First-principles data

[LDA] rhombohedral Sn2AsSe (R-3m, no. 166), keeping the Sn2AsTe lattice (remark: doubtful): mean magnitude of the group velocity on the Fermi surface = 6.439 10⁵ m/s